Computed values

CsCl-type LaTl (space group Pm-3m) by derived from the RPA on formation and cohesion (on PBEsol's orbitals) => E_form(RPA) of the compound, normalized to one Tl atom -0.93 eV